{"formula": "KC", "sg": "I41/acd", "xc": "MACE-MPA-0 (machine-learned potential)", "G_VRH [GPa]": 13.32, "Hill-averaged Young's modulus [GPa]": 35.18, "C11 [GPa]": 50.02, "C12 [GPa]": 26.69, "C13 [GPa]": 21.52, "C33 [GPa]": 54.98}